Computed values

Formula  Symmetry  Method  ΔH_mix relative to YTaCl₈ (P2) and YTaBr₈ (P2) [meV atom⁻¹]
Br₄Cl₄TaY  P2  PBE+D3(BJ)  0.977